First-principles data

At the r²SCAN level, RbCrP2O5S2 [C2] shows a P–O nearest-neighbor distance of 1.52 angstrom, a Cr–O nearest-neighbor distance of 1.99 angstrom, a P–S nearest-neighbor distance of 2.01 angstrom and a Rb–O nearest-neighbor distance of 3.24 angstrom.

According to r²SCAN, Eu2Y3S6 [C2/m] has an Y–S nearest-neighbor distance of 2.75 angstrom and a Eu–S nearest-neighbor distance of 2.90 angstrom.

At the r²SCAN level, Ni2IrInB [P4/mmm] shows a Ni–B nearest-neighbor distance of 1.97 angstrom, an Ir–B nearest-neighbor distance of 2.02 angstrom and an Ir–In nearest-neighbor distance of 2.79 angstrom.

At the r²SCAN level, PrIr3B2 [P6/mmm] shows an Ir–B nearest-neighbor distance of 2.23 angstrom and a NN Pr–Pr separation of 3.10 angstrom.

At the r²SCAN level, Mg12Zn6Ga [R-3] shows a Mg–Zn nearest-neighbor distance of 2.88 angstrom and a Mg–Ga nearest-neighbor distance of 3.02 angstrom.

At the r²SCAN level, Mg2RhIr [Fm-3m] shows a Mg–Ir nearest-neighbor distance of 2.68 angstrom and a Mg–Rh nearest-neighbor distance of 2.68 angstrom.

According to r²SCAN, La2Pd4ZnGa3 [P-4m2] has a Pd–Ga nearest-neighbor distance of 2.50 angstrom, a Pd–Zn nearest-neighbor distance of 2.55 angstrom and a La–Pd nearest-neighbor distance of 3.33 angstrom.

According to r2SCAN+U+rVV10, Mn7Sb10O18Br8 [P-1] has a Sb–O nearest-neighbor distance of 1.94 angstrom, a Mn–O nearest-neighbor distance of 1.99 angstrom and a Mn–Br nearest-neighbor distance of 2.64 angstrom.

According to r2SCAN+rVV10, C15H12AgF3N4O3S [P-1] has a N–H nearest-neighbor distance of 1.01 angstrom, a C–H nearest-neighbor distance of 1.08 angstrom, a C–N nearest-neighbor distance of 1.16 angstrom, a C–F nearest-neighbor distance of 1.33 angstrom, a NN C–C separation of 1.38 angstrom and an O–S nearest-neighbor distance of 1.45 angstrom.

According to r2SCAN+U, RaFe2(P2O7)2 [P-1] has a P–O nearest-neighbor distance of 1.50 angstrom, a Fe–O nearest-neighbor distance of 1.96 angstrom and a Ra–O nearest-neighbor distance of 2.83 angstrom.

At the r2SCAN+rVV10 level, K2BiInS4 [P2/m] shows an In–S nearest-neighbor distance of 2.68 angstrom, a Bi–S nearest-neighbor distance of 2.81 angstrom and a K–S nearest-neighbor distance of 3.10 angstrom.

At the r²SCAN level, Y4O4S3 [Amm2] shows a NN S–S separation of 2.15 angstrom, an Y–O nearest-neighbor distance of 2.19 angstrom and an Y–S nearest-neighbor distance of 2.91 angstrom.

According to r²SCAN, Zr2FeGa3 [P63/mmc] has a Fe–Ga nearest-neighbor distance of 2.59 angstrom, a NN Ga–Ga separation of 2.59 angstrom and a Zr–Ga nearest-neighbor distance of 2.99 angstrom.

According to r2SCAN+U, MgNi2O4 [P-1] has a NN O–O separation of 1.43 angstrom, a Ni–O nearest-neighbor distance of 1.87 angstrom and a Mg–O nearest-neighbor distance of 2.04 angstrom.

At the r²SCAN level, Ta4InC3 [P63/mmc] shows a Ta–C nearest-neighbor distance of 2.16 angstrom and a Ta–In nearest-neighbor distance of 3.04 angstrom.

According to r²SCAN, VRe2Se4 [P1] has a V–Se nearest-neighbor distance of 2.46 angstrom and a Re–Se nearest-neighbor distance of 2.50 angstrom.